Calculated properties

HSE06 gives O3 Pa1 Tl1 [Pm-3m, No. 221] a calculated energy gap of 4.13 eV.